First-principles data

DFT (r2SCAN) gives an In atom (with a share of the trapped electrons; neighbours O at 2.12, 2.14, 2.16 and 2.33 Å; nearest metal In at 2.90 Å; 3.68 Å from the defect) at an O vacancy holding one H (charge -1; as H on metal; the missing O was bonded to 3 In; nearest metals In at 2.0 Å, In at 2.2 Å, In at 2.3 Å, Ga at 3.2 Å and Zn at 3.6 Å) in InGaZnO₄ (amorphous, low density, 4.75 g/cm³) (remark: not checked against measurements; a learned potential made the glass; it may ionize in a larger cell; metals trap two of the electrons, and in HSE06 such forms are almost never as stable as charge +1; without the cell's charged background, about 0.2 eV higher per unit of positive charge; with the core hole its sign may differ) an initial-state chemical shift of the In 1s binding energy from its mean in the defect-free film of -0.02 eV and a ΔE_B(In 1s, initial state) with respect to the same site in the defect-free cell of -0.38 eV.
RPA+rSE@PBEsol//r2SCAN+rVV10 gives ZrCl₄ on α-quartz SiO₂(0001) with 9.7 geminal silanols per nm² (molecular adsorption, coverage 0.70 nm⁻²) (remark: not checked against measurements) a ΔE_ads (negative means binding) of -1.20 eV.